First-principles data

K4LiTi5F20 (space group Cmmm, no. 65) by r²SCAN+U (remark: the magnetic order is undecided) -> net moment 0.03 μB/atom
BaScCo3 (space group P3m1, no. 156) by DFT-r2SCAN -> largest atomic moment 1.91 μB, magnetisation 0.38 T, size of the spin polarisation at Fermi level 52 %, lead of parallel spins over the best other order 5 meV per magnetic atom
Ba2GaSbO6 (space group Fm-3m, no. 225) by DFT-r2SCAN -> net moment 0.00 μB/atom
WCo6Ge (space group Fm-3m) by DFT-r2SCAN -> largest atomic moment 1.30 μB, magnetisation 0.00 T, size of the spin polarisation at Fermi level 0.00 %, lead of parallel spins over the best other order -5 meV per magnetic atom
Mg2VO3 (space group Cm, no. 8) by r²SCAN+U -> bulk modulus 172 GPa
RbNiO2 (space group I-42d, no. 122) by DFT-r2SCAN -> net moment 0.00 μB/atom
InCrO3 (space group R3c, no. 161) by r²SCAN+U -> density 6.48 g/cm³
Y2MnFeO6 (space group P21/c) by DFT-r2SCAN -> energy of formation -2.92 eV/atom
CsZr3F13 (space group R-3m) by DFT-HSE06 -> calculated band gap 8.02 eV
barringerite (diiron phosphide), (11-21) facet by DFT-r2SCAN -> surface energy 1.41 J/m2
γ-iron orthosilicate (space group Fd-3m, no. 227) by r²SCAN+U -> spin polarisation of a current along its best direction 0.00 %, largest altermagnetic splitting 0.00 eV, mean altermagnetic splitting 0.000 eV, lead of the best altermagnetic order over the best other -4.7 meV per magnetic atom
Bi4O5S (space group Pca2_1, no. 29) by r²SCAN+rVV10 -> net moment 0.00 μB/atom
FeSc3O6 (space group Ia-3, no. 206) by DFT-HSE06 -> energy of formation -3.21 eV/atom
Ti4Co6Rh2In3Ge (space group R-3m, no. 166) by DFT-r2SCAN -> bulk modulus 166 GPa
Co2NiCu3As3 (space group P2_1/m, no. 11) by r²SCAN+rVV10 (remark: the magnetic order is undecided) -> largest atomic moment 0.69 μB, magnetisation 0.07 T, size of the spin polarisation at Fermi level 17 %, lead of parallel spins over the best other order 0.0 meV per magnetic atom
Ca3HfO5 (space group P63/mmc) by DFT-r2SCAN -> energy of formation -3.23 eV/atom
Pa2Se3 (space group Pnma), (301) surface by DFT-r2SCAN -> work function 3.78 eV
K2Ba2GaGe2 (space group R-3m, no. 166) by DFT-r2SCAN -> volume 37.6 Å³/atom
LaGa3O3 (space group P-3m1, no. 164) by DFT-r2SCAN -> energy of formation -1.72 eV/atom
YCo2NiZn2 (010) (space group Cmmm, no. 65) by DFT-r2SCAN -> surface energy 1.66 J/m2
SrNbWO6 (space group Pmn2_1, no. 31) by PET-OMat, harmonic, on a structure that the potential relaxed and DFT didn't -> lowest optical phonon at Γ (negative if imaginary) by a learned potential -305 cm⁻¹, highest phonon at Γ without the LO shift by a learned potential 824 cm⁻¹, lowest phonon among the waves that double the cell (negative if imaginary) by a learned potential -306 cm⁻¹, most imaginary phonon (negative, or 0 if there is none) by a learned potential -306 cm⁻¹, top of the phonon spectrum by a learned potential 836 cm⁻¹
ZrSn2O4 (space group C2/m, no. 12) by DFT-HSE06 -> calculated least direct gap 2.71 eV, calculated band gap with spin-orbit coupling 2.14 eV
Mn3As (space group Cmcm, no. 63) by r²SCAN+rVV10 -> density 6.87 g/cm³, cohesive energy 3.66 eV/atom, states at Fermi level 0.338 per eV per atom
SnTaO4 (space group C2/c, no. 15) by r²SCAN+rVV10 -> density 8.06 g/cm³, energy above competing phases 73 meV/atom, cohesive energy 6.38 eV/atom
CrCoP (space group Pnma, no. 62) by DFT-r2SCAN -> calculated band gap 0.00 eV
BaGdO (space group P4/mmm, no. 123) by DFT-r2SCAN -> largest atomic moment 6.93 μB, magnetisation 0.00 T, size of the spin polarisation at Fermi level 21 %, lead of parallel spins over the best other order -21 meV per magnetic atom
NbPd3Te3 (space group Pmmn, no. 59) by r²SCAN+rVV10 -> density 8.53 g/cm³, energy above competing phases 102 meV/atom, cohesive energy 4.31 eV/atom, states at Fermi level 0.49 per eV per atom
Sn5Si (space group P2/m, no. 10) by DFT-r2SCAN -> volume 32.7 Å³/atom
ScPt2Ga4 (space group R-3m, no. 166) by DFT-r2SCAN -> calculated band gap 0.00 eV
NiGe2O5 (space group P-1, no. 2) by r²SCAN+U -> calculated least direct gap 2.46 eV
Sr5PtC2S2 (space group C2/m, no. 12) by DFT-r2SCAN -> energy of formation -1.21 eV/atom
Pd2InF7 (space group C2/c) by DFT-r2SCAN -> volume 15.2 Å³/atom